Simulation summary

Q: What does vdW-DF2 give for Ta(NMe2)5 adsorbed on Ru(0001), with a full layer of H in fcc hollows (coverage 0.99 per nm², intact) (remark: not checked against measurements; at best metastable, as a reacted form is lower in r2SCAN+rVV10)?
A: The ΔE_ads (negative means binding) is -0.85 eV.

Task: estimate the optB88-vdW//rev-vdW-DF2 result for HN(CH3)2/W(110) (remark: the same calculation in rev-vdW-DF2 missed its lab check).
Answer: binding energy to the surface (negative if bound) -1.43 eV and formation energy taking CH4(g), NH3(g) and H2(g) as reference states 0.45 eV

Q: What does RPBE-D3//r²SCAN+rVV10 give for Si(OMe)4 adsorbed on hydroxylated α-Al2O3(0001), with 15.3 bridging OH per nm² (coverage 0.73 per nm², intact) (remark: not checked against measurements)?
A: The ΔE_ads (negative means binding) is -0.83 eV.

Q: What does ωB97M-V//r²SCAN+rVV10 give for RuO4 adsorbate on a fluorinated m-HfO2(-111) slab, 18.3 F atoms/nm² (coverage 0.76 per nm², intact) (remark: not checked against measurements; the surface is metastable, as it has a lower form; a bond of the surface opens)?
A: The ΔE_ads (negative means binding) is -0.68 eV.

Task: estimate the vdW-DF2 result for MoCl5/Cu(111), clean surface (coverage 1.14 per nm², intact) (remark: the same calculation in r2SCAN+rVV10 missed its lab check).
Answer: ΔE_ads (negative means binding) -1.83 eV

Q: What does ωB97M-V//r²SCAN+rVV10 give for SiH3(NiPr2) on an amorphous SiO2 film surface with [OH] = 4.1 nm⁻² (coverage 0.69 per nm², intact) (remark: the same calculation in r2SCAN+rVV10 missed its lab check; one small patch, and a learned potential made the glass; the surface is metastable, as it has a lower form; at best metastable, as a reacted form is lower in r2SCAN+rVV10)?
A: The ΔE_ads (negative means binding) is -0.86 eV.

Task: estimate the CCSD(T)-corrected RPA+rSE//r²SCAN+rVV10 result for adsorbed SiH4 on unpassivated Si(100) with a p(2×2) buckled-dimer reconstruction (coverage 0.85 per nm², intact) (remark: not checked against measurements; at best metastable, as a reacted form is lower in r2SCAN+rVV10).
Answer: ΔE_ads (negative means binding) -0.33 eV

Task: estimate the ωB97M-V//r²SCAN+rVV10 result for H2S adsorbed on GaN(0001), with OH on three in four of the top Ga atoms and H2O on the rest (coverage 0.95 per nm², intact) (remark: not checked against measurements; the slab has an unscreened polarization field; the surface is metastable, as it has a lower form).
Answer: ΔE_ads (negative means binding) -0.29 eV

Task: estimate the r²SCAN+rVV10 result for atomic O adsorbed on TiN(111), with a full layer of O in the places of the next N (coverage 1.08 per nm²) (remark: not checked against measurements; an idealized termination; a bond of the surface opens).
Answer: ΔE_ads (negative means binding) -5.40 eV and E(adsorbate/surface) − E(surface) − ½E(O2) -2.56 eV

Task: estimate the r²SCAN+rVV10 result for TiCl4 on the clean diamond(100)-(2×1) surface with symmetric dimers (coverage 0.99 per nm², intact) (remark: this method missed its lab check; partly dissociated, with a bond stretched by over 18%).
Answer: ΔE_ads (negative means binding) -1.81 eV

Q: What does RPBE-D3//r²SCAN+rVV10 give for atomic O adsorbed on bare Si0.5Ge0.5(100), with buckled dimers (p(2×2)) (coverage 0.82 per nm²) (remark: the same calculation in r2SCAN+rVV10 missed its lab check; one random arrangement of the alloy; a bond of the surface opens)?
A: The ΔE_ads (negative means binding) is -6.18 eV and the E(adsorbate/surface) − E(surface) − ½E(O2) is -3.29 eV.

Task: estimate the r²SCAN+rVV10//rev-vdW-DF2 result for MoOI3 surface species on an MoSi2(112) slab (tetragonal, Si-terminated) (remark: the same calculation in rev-vdW-DF2 missed its lab check; some starts fell apart, so it may be short-lived).
Answer: binding energy to the surface (negative if bound) -4.38 eV and formation energy relative to Mo(s), HI(g), H2O(g) and H2(g) -5.21 eV

Task: estimate the rev-vdW-DF2//r²SCAN+rVV10 result for Si(OEt)4 adsorbed on fluorinated wurtzite ZnO(10-10), with 11.9 F per nm² (coverage 0.50 per nm², intact) (remark: not checked against measurements; the surface is metastable, as it has a lower form; a bond of the surface opens).
Answer: ΔE_ads (negative means binding) -1.41 eV

Task: estimate the ωB97M-V//r²SCAN+rVV10 result for HfCl4 adsorbed on bare β-Si3N4(10-10) (coverage 0.76 per nm², intact) (remark: not checked against measurements; partly dissociated, with a bond stretched by over 18%; at best metastable, as a reacted form is lower in r2SCAN+rVV10).
Answer: ΔE_ads (negative means binding) -2.08 eV

Task: estimate the rev-vdW-DF2//r²SCAN+rVV10 result for bare m-ZrO2(-111) with adsorbed BCl3 (coverage 0.75 per nm², intact) (remark: not checked against measurements).
Answer: ΔE_ads (negative means binding) -2.53 eV

Q: What does r²SCAN+rVV10 give for SiCl4/Nb(110), clean surface (coverage 0.81 per nm², intact) (remark: this method missed its lab check; at best metastable, as a reacted form is lower in r2SCAN+rVV10)?
A: The ΔE_ads (negative means binding) is -0.56 eV.

Task: estimate the ωB97M-V//r²SCAN+rVV10 result for InMe3 adsorbed on a free monolayer of h-BN (coverage 0.74 per nm², intact) (remark: not checked against measurements).
Answer: ΔE_ads (negative means binding) -0.68 eV

Q: What does rev-vdW-DF2 give for Al(CH3CH(CH2)CH3)3 adsorbed on Al-terminated θ-CuAl2(001) precovered with 1.1 acac per nm² (1.83 nm² cell, acac: acetylacetonate) (remark: this method missed its lab check on clean surfaces; the surface itself rearranges)?
A: The binding energy to the surface (negative if bound) is -1.57 eV.

Q: What does r²SCAN+rVV10//rev-vdW-DF2 give for H2* on (CH3)3CN-precovered Mo(110), 2.9 (CH3)3CN nm⁻² (1.75 nm² cell) (remark: the same calculation in rev-vdW-DF2 missed its lab check on clean surfaces; an adsorbed state may be short-lived; it may split as it lands)?
A: The binding energy to the surface (negative if bound) is -0.48 eV.

Task: estimate the RPBE//rev-vdW-DF2 result for SiH3N(C(CH3)(NCH3))(CH3) adsorbed on Sc/Si-terminated ScSi(010) (axes c < a < b) (remark: the same calculation in rev-vdW-DF2 missed its lab check).
Answer: binding energy to the surface (negative if bound) -0.88 eV and formation energy relative to CH4(g), NH3(g), SiH4(g) and H2(g) 4.39 eV

Task: estimate the HSE06-D3//r²SCAN+rVV10 result for AlMe2Cl adsorbed on amorphous Si2N2O with 1.7 NH2, 3.4 OH and 3.4 NH per nm² (coverage 0.85 per nm², intact) (remark: not checked against measurements; one small patch, and a learned potential made the glass; counts from the monomer, though the vapour can be largely dimers; the surface is metastable, as it has a lower form).
Answer: ΔE_ads (negative means binding) -1.70 eV

Task: estimate the ωB97M-V//r²SCAN+rVV10 result for GaMe3 adsorbed on fluorinated bixbyite Y2O3(111), with 3.1 bridging F per nm² (coverage 0.52 per nm², intact) (remark: not checked against measurements).
Answer: ΔE_ads (negative means binding) -1.86 eV